Simulation summary

TiO₂-ended tetragonal SrTiO₃(001) after HCl adsorption at 14.9 per nm² on the bare surface, 1.21 nm² cell by r²SCAN+rVV10 (remark: a rebuilt layer, which a real surface needn't reach; from a provisional projection) => mean Cl-Ti ICOHP (added Cl bonded to 1 Ti) -3.53 eV, mean Cl-Ti bond order ICOBI (added Cl bonded to 1 Ti) 0.68
4H-SiC in P63mc, Sc on Si's site next to a vacancy of C, 4H polytype, charge -2, spin 1/2, on the hexagonal site of C and the quasi-cubic site of Si, about Cs symmetry, nucleus: Si with 4 C at 1.87 to 1.89 Å, 5.83 Å from the atom with the most spin, mean of 2 alike by DFT-HSE06 (remark: rough, as it's sensitive to the k-mesh; the isotropic part lacks core polarization) => isotropic ²⁹Si hyperfine coupling a -9.55 MHz, axial ²⁹Si hyperfine coupling b (A∥ = a + 2b) -0.37 MHz
isolated Bi adatom on Pt(111) at an A step (square microfacet) by transition-state theory on r²SCAN+rVV10 with PBEsol's prefactor (remark: this method missed its lab check on barriers; the slab's magnetism may be an artefact) => rate per path of hopping on the terrace (25 °C) 1.2e+08 s⁻¹, rate per path of hopping on the terrace (100 °C) 8.2e+08 s⁻¹, rate per path of hopping on the terrace (250 °C) 7.3e+09 s⁻¹, rate per path of hopping on the terrace (400 °C) 2.4e+10 s⁻¹
monoclinic HfO2 in P21/c, Sr on Hf's site next to interstitial Cu, charge -1, atom: Sr with 7 O at 2.27 to 2.47 Å, part of the defect by PBEsol ΔSCF on r²SCAN geometries (remark: such values missed their lab check, which had only other elements) => core-level Sr 3d binding-energy shift (relative to Sr on Hf's site at charge -2) 0.34 eV
vacancy-compensated Al-doped Pca2₁ Hf₀.₇₅Zr₀.₂₅O₂, Al on 6.25% of cation sites and vacancies on 1.56% of O sites, stress-free, one quasi-random Hf23Zr7Al2O63 cell by r²SCAN+rVV10 => volume per cation site 33.03 Å³, mean polar displacement of the anions from their fluorite sites 0.240 Å
t-zirconium(IV) oxide, silver substitutional on zirconium by r²SCAN with HSE06 band edges (remark: less sure for a partly filled d or f shell; the host's gap may be too narrow) => transition level above valence band (+1/-1) 1.63 eV, transition level below conduction band (+1/-1) 4.08 eV
Co migration along the Σ5 (310)[001] symmetric tilt grain boundary in fcc Rh by DFT-PBEsol (remark: the same calculation in r2SCAN missed its lab check) => energy of the substitutional Co above the most stable state of Co there 0.00 eV, energy of the pair of substitutional Co and a vacancy on Rh sites above the most stable state of Co there 1.46 eV, energy of the Co interstitial or interstitialcy above the most stable state of Co there 0.52 eV
(2×1)-reconstructed Ge(100) surface with one Ge–OH and one Ge–H per dimer, all Ge–OH on the same side of the row, Ta atom (in C8H24N4Ta; bonded to 4 N, and to O of the surface) of the adsorbed product of the step O-H* + Ta(NMe2)5 → O-Ta(NMe2)4* + HNMe2, coverage 0.78 per nm² by HSE06 ΔSCF on r²SCAN+rVV10 geometries (remark: its lab check passed, but had no case like this; its calibration, in a metal, may not carry over; the product may have lower forms; less sure for a transition metal in a compound) => core-level Ta 4f7/2 binding energy (from the vacuum level of the adsorbate-free surface, calibrated to one measured line) 29.15 eV